DFT results

Within ωB97M-V//ωB97X-D3(BJ), the gas-phase ion-pair formation e⁻ + SiEt4 → SiEt3⁺ + C2H5⁻ + e⁻ (remark: not checked against measurements) is found to have a 0 K thermochemical limit for the reaction of 9.93 eV.
the asymmetric 48.9° grain boundary (1 -4 0)/(-10 -2 7) (Σ51) in fcc Al was studied in r²SCAN, where its area-normalised excess volume equals 0.43 angstrom and its shortest Al-Al contact equals 2.59 angstrom.
LaPd5 (P6/mmm) (r2SCAN structure) was studied in LAK + Boltzmann transport with a constant relaxation time (remark: the same calculation in r2SCAN missed its lab check on Hall coefficients for a constant mean free path), where its low-field ordinary Hall constant at 295 K for a field applied along the a direction (positive if hole-like) equals -0.117 ×10⁻¹⁰ m³/C, its ordinary weak-field Hall coefficient at 295 K with the field along the c axis (negative for electron-like carriers) equals 1.39 ×10⁻¹⁰ m³/C and its ordinary Hall coefficient R0 in the weak-field limit at 295 K, averaged over directions (negative for electron-like carriers) equals 0.383 ×10⁻¹⁰ m³/C.
Within r2SCAN ΔSCF on r2SCAN+rVV10 geometries, a Ga atom (in C2H5Ga; bonded to C, and to 2 O of the surface) of the adsorbed product of the step O-H* + O-GaEt2* → (O)2GaEt* + C2H6 (earlier: GaEt3 binds at O-H and loses Et as C2H6) on amorphous SiO₂ bearing 4.1 OH groups per square nanometer (coverage = 0.69/nm2) (remark: its lab check passed, but had no case like this; one small patch, and a learned potential made the glass; the surface is metastable, as it has a lower form; its calibration, in a metal, may not carry over; the product may have lower forms) is found to have a Ga 2p3/2 core ionization energy (relative to the vacuum level of the surface with no adsorbate, calibrated using one experimental peak) of 1124.31 eV.
A Zn atom (with a share of the trapped electrons; neighbours O at 1.91 and 1.93 Å; nearest metal In at 2.62 Å; 4.95 Å from the defect) at interstitial H (charge -1; as a hydroxyl; nearest metals In at 2.6 Å, Zn at 2.6 Å, Ga at 2.7 Å, Ga at 2.8 Å and In at 3.0 Å) in InGaZnO₄ in the amorphous state was studied in HSE06 ΔSCF on r2SCAN geometries (remark: not checked against measurements; a learned potential made the glass; metals trap two of the electrons, and in HSE06 such forms are almost never as stable as charge +1; includes a lasting rearrangement of the glass; without the cell's charged background, about 0.2 eV higher per unit of positive charge), where its Zn 2p binding energy relative to the average for zinc in the defect-free film equals 0.26 eV.
Within r2SCAN molecular dynamics, the recoil ejection of Cl from the surface of initially bare Ru(0001), then modified (added Cl: 5.3 per nm²) (kick along the outward normal to the Cl atom, which has 3 Cl-Ru bonds to the surface and is outermost, 0.76 nm² cell at 0 K, one trajectory after a recoil of 4.096 eV) is found to have a maximum restoring force on the Cl atom of 2.06 eV/Å, a chlorine height increase Δh at peak force of 0.68 angstrom, a trajectory angle to the surface normal upon detachment of the chlorine of 0 °, an E∥ of Cl as it clears the surface of 0.00 eV, a total kinetic energy of the slab atoms at the moment the Cl comes clear of 0.02 eV and a greatest atomic displacement in the substrate at the instant the recoiling Cl escapes of 0.07 angstrom.
A C atom (in C2H5; bonded to 3 H and C) of reacted GaEt3 (split into C4H10Ga (on Al and O) and C2H5 (on Al)) on bare α-Al2O3(0001) (coverage 0.73 per nm²) was studied in PBEsol ΔSCF on r2SCAN+rVV10 geometries (remark: its lab check passed, but had no case like this; other products may be lower), where its C 1s core ionization energy (relative to the vacuum level of the surface with no adsorbate, calibrated using one experimental peak) equals 289.16 eV.
Within rev-vdW-DF2, the reaction CH3NH* → CH2NH* + H* on Si-terminated Mo5Si3(110) is found to have a TS C···H distance (bond cleavage) of 1.62 angstrom, an imaginary frequency of the transition state (magnitude, rigid slab) of 843 cm-1, a Bader charge on the adsorbate in the transition state (net) of -0.56 e and a ΔE_ZPE‡ for the forward reaction of -0.17 eV.
Within rev-vdW-DF2 with spin-orbit coupling, the 2D heterojunction of monolayer GaSe and polar α-In₂Se₃-structured monolayer Ga₂Se₃ (commensurate 1×1 on 1×1 cell with the polar layer strained, its dipole moment away from GaSe, contact on its octahedrally coordinated side) (remark: not checked against measurements) is found to have a valence band maximum of GaSe relative to that of the polar layer of 0.230 eV and a vacuum-aligned VBM of GaSe (vacuum taken below the polar layer) of -4.798 eV.
A free-standing 3.94 nm thick (100) film of Mo (Im-3m) (25 atomic layers) was studied in r²SCAN (remark: this method missed its lab check on elements' work functions), where its WF equals 3.74 eV.
single Co atom on free-standing monolayer 1H-MoSe₂ with one Se of the top layer substituted by O was studied in rev-vdW-DF2 on r2SCAN+rVV10 geometries (remark: not checked against measurements; assumes that the spin changes freely), where its energy barrier for penetration through the sheet from above, measured from the landing site equals 1.15 eV and its ΔE‡ for upward passage through the sheet, relative to the landing site on the lower face equals 1.41 eV.
Within transition-state theory on rev-vdW-DF2//r2SCAN+rVV10, bis(diethylamino)silane adsorbed on a full inhibitor layer of butanethiol (bound by BuSH → C4H9* + S* + ½ H2; 2.7 per nm²) on clean W(110) (1.48 nm² periodic slab model) (remark: not checked against measurements; with estimated vibrations) is found to have an Arrhenius activation energy Ea,des for desorption of the intact molecule, T = 250 °C of 0.72 eV, a log10 k_des (k_des in s⁻¹) for desorption of the intact molecule at 150 °C of 10.3, a log10 k_des (k_des in s⁻¹) for desorption of the intact molecule at 250 °C of 12.0 and a log10 k_des (k_des in s⁻¹) for desorption of the intact molecule at 350 °C of 13.1.
The reaction Mo(CO)6 → Mo(CO)5* + CO at a full inhibitor layer of butyltrihydroxysilane (bound by Si(nBu)(OH)3 + NH2* → SiC4H11O3* + NH3; 3.4 per nm²), less one molecule per cell, on amorphous Si3N4 with 4.3 NH2 and 4.3 NH per nm² (1.16 nm² cell, gas at 10 Pa) was studied in transition-state theory on r2SCAN+rVV10 (remark: not checked against measurements; from a constrained structure, not a true saddle; its edge-sharing tetrahedra may be unusually reactive; one patch of a glass that a learned potential made; the reference layer relaxed to a lower form; the slab has a lower form; with estimated vibrations), where its log10 of the forward prefactor in s⁻¹ at 250 °C, with the adsorbed state as the initial state equals 12.2 and its log10(k/s⁻¹) from the adsorbed state at 250 °C equals -2.9.
a NH₃ adlayer on the Al-terminated γ-TiAl(110) surface (periodic surface cell of 1.37 square nanometres) was studied in rev-vdW-DF2, where its Φ(θ = 0.7 nm⁻²) equals 3.58 eV, its average Bader charge per adsorbate at a coverage of 0.7 nm⁻² equals -0.06 e, its Φ(θ = 2.9 nm⁻²) equals 2.22 eV, its average Bader charge per adsorbate at a coverage of 2.9 nm⁻² equals -0.11 e, its Φ(θ = 4.4 nm⁻²) equals 1.94 eV and its average Bader charge per adsorbate at a coverage of 4.4 nm⁻² equals -0.16 e.
removal of one neutral nitrogen atom from gaseous HC₃N⁻ to leave CHCC⁻ (parent molecule: cyanoacetylene) was studied in ωB97M-V//ωB97X-D3(BJ) (remark: not checked against measurements; a ground state's spin is unsure), where its ΔE of dissociation at 0 K equals 6.62 eV.
Within r²SCAN, an In atom (with a share of the trapped electrons; neighbours O at 2.10, 2.12, 2.29 and 2.55 Å; nearest metal In at 2.84 Å; 2.72 Å from the defect) at interstitial H (charge -1; as a hydroxyl; nearest metals Ga at 2.4 Å, In at 2.6 Å, Zn at 2.7 Å, In at 2.7 Å and In at 2.9 Å) in amorphous In-Ga-Zn oxide (In:Ga:Zn = 3:1:2) (remark: such values missed their lab check, which had only other elements; a learned potential made the glass; metals trap two of the electrons, and in HSE06 such forms are almost never as stable as charge +1; includes a lasting rearrangement of the glass) is found to have a ¹¹⁵In quadrupolar coupling constant C_Q of 316 MHz and a quadrupolar asymmetry parameter ηQ of 0.63.